Simulation summary

- 3C-SiC (F-43m) with Ti on 6.25% of the Si sites (3.0×10²¹ cm⁻³), periodic array of neutral dopants, at the undoped r2SCAN lattice, no spin-orbit coupling: LAK on r2SCAN geometries (remark: not checked against measurements) average energy of the second-lowest Ti d state in the conduction band above the valence-band edge 4.68 eV, minimum energy of the second-lowest Ti d band within the conduction band, measured from the valence-band edge 4.43 eV, upper edge of the second-lowest titanium d level in the conduction band above the valence-band maximum 4.99 eV, occupancy of the second-lowest-energy Ti d-like state in the CB 0.0 %, second-lowest Ti d conduction-band level weight on Ti 48 %